First-principles data

[rev-vdW-DF2] NH2 adsorbed on the Ru(10-15) surface with 1.8 preadsorbed Cp ligands per nm², lateral cell area: 1.69 nm² (remark: this method missed its lab check on clean surfaces): E_f (vs. NH3(g), H2(g)) = -1.10 eV
[rev-vdW-DF2] adsorbed C2H5 on Ir(111) with preadsorbed CH2CHCH2 at 2.9 per nm², lateral cell area: 1.03 nm² (remark: this method missed its lab check on clean surfaces): E_f (vs. CH4(g), H2(g)) = 0.94 eV, adsorption energy difference from the bare surface (positive if weaker) = 0.16 eV